{"compound": "perovskite-type BaZrO₃ with 1 Mg on the Zr sublattice and 1 vacancy on the O sublattice per 8 formula units", "system": "lowest in energy of the arrangements tried, relaxed to σij = 0, P4mm space group", "method": "HSE06 on r2SCAN+rVV10 geometries", "remark": "not checked against measurements; its symmetry isn't settled", "calculated energy gap [eV]": 4.25}
{"compound": "clean SnO₂(110) (rutile)", "system": "band of the symmetric Hf-O stretch of O bonded to Hf and two Sn (mixed with the skeletal bend at Sn bonded to six O; one mode per cell) at the reacting site after the step HfCl4 → HfCl3* + Cl*, cell covering 1.3 square nanometres", "method": "PBEsol", "remark": "such values missed their lab check in r2SCAN+rVV10; the product may have lower forms", "harmonic wavenumber [cm^-1]": 631}
{"compound": "interstitial O near the interfaces of the Hf₀.₅Zr₀.₅O₂/SiO₂/Si(001) structure", "system": "0.7 Å into the amorphous SiO2 from interface 2, the first interface of SiO2 with Hf0.5Zr0.5O2, bonded to 1 Hf + 2 Zr at charge 0, bonded to 1 Hf + 2 Si at charge -2", "method": "HSE06", "remark": "one site in one model; its depth differs with its charge", "net spin moment, q = -1 [Bohr magnetons]": 1, "d_min of the O atom (bond to Si, q = -1) [angstrom]": 1.799, "net atomic charge on the O atom from IAO population analysis, charge state -1 [e]": -0.55, "max. Hirshfeld spin per atom (O, q = -1) [Bohr magnetons]": 0.65}
{"compound": "amorphous In-Ga-Zn-O (In:Ga:Zn = 1:3:6)", "system": "O atom (neighbours Zn at 2.03 Å (which has 4 O), Zn at 2.03 Å (4 O), In at 2.16 Å (6 O), In at 2.16 Å (5 O)), quenched sample no. 6, free of defects, convolved with a 1 eV broadening function, energies calibrated on the observed peak of ZnO", "method": "LAK with a full core hole on r2SCAN geometries", "remark": "such values missed their lab check; a learned potential made the glass", "oxygen K-edge photoabsorption onset (defined by σ reaching 0.25 Mb) [eV]": 531.89, "O K-edge XAS centroid (528–548 eV) [eV]": 538.09, "E_peak (O K-edge XAS, peak 1 of 3) [eV]": 533.3, "energy of the 2nd of 3 maxima in the oxygen K-edge X-ray absorption spectrum [eV]": 537.4, "O K-edge absorption peak energy (3rd of 3 peaks) [eV]": 544.7}